First-principles data

## a-InGaZnO₄ (cooling rate 270 K/ps), O atom (bonded to 2 In, 1 Ga and 1 Zn at 1.86 to 2.30 Å), no defects, quench #5
r2SCAN with semicore states results
remark: such values missed their lab check; a learned potential made the glass
quadrupole coupling C_Q of ¹⁷O: -2.01 MHz

## amorphous mixed oxide of indium, gallium and zinc in the atomic proportions 2:1:1, O atom (bonded to 2 In, 1 Ga and 1 Zn at 2.04 to 2.11 Å), no defects, quench #3
r2SCAN results
remark: such values missed their lab check; a learned potential made the glass
quadrupole coupling C_Q of ¹⁷O: 3.16 MHz
field-gradient asymmetry η: 0.50

## amorphous oxide of In and Ga in the atomic ratio 1:5, O atom (bonded to 3 Ga; 3.69 Å from the defect) at interstitial H (charge -1; as a hydroxyl; nearest metals Ga at 2.5 Å, In at 2.6 Å, Ga at 2.7 Å, Ga at 3.0 Å and Ga at 3.1 Å)
r2SCAN results
remark: such values missed their lab check; a learned potential made the glass; metals trap two of the electrons, and in HSE06 such forms are almost never as stable as charge +1
quadrupole coupling C_Q of ¹⁷O: 4.81 MHz
field-gradient asymmetry η: 0.08